CaLaPdGa in F-43m, #216 by DFT (r2SCAN) => atomic volume 24 Å3/atom
double perovskite strontium aluminum tantalate by hybrid DFT (HSE06) => atomic volume 12 Å3/atom
In4AsP3 in Pm-3m, -1% uniaxial strain along [110] by GFN1-xTB (tight binding) => atomic volume 20 Å3/atom
BaPdZn<sub>2</sub> in R-3m, #166 by optB88-vdW => atomic volume 24 Å3/atom
SrAuSi in P-6m2, #187 by optPBE-vdW => atomic volume 25 Å3/atom
Sc<sub>4</sub>Se<sub>3</sub>O<sub>4</sub> in Amm2, #38 by MACE-MPA-0 (machine-learned potential) => atomic volume 15 Å3/atom
Ca6CuAu2Bi3 in Immm by PBEsol+D3(BJ) => atomic volume 25 Å3/atom
TlVBr<sub>6</sub> in C2/m, #12 by DFT (r2SCAN) => atomic volume 34 Å3/atom